First-principles data

formula	system	functional	distance from Er to C (the 3 nearest C) [Å]	stretching force constant between Er and C (the 3 nearest C) [eV/Å²]	distance from Er to C (the 4th nearest C) [Å]	stretching force constant between Er and C (the 4th nearest C) [eV/Å²]
4H-SiC	point defect Er(Si), 4H structure, k site of the Si sublattice, defect charge -1	DFT-r2SCAN	2.19	12.8	2.22	11.3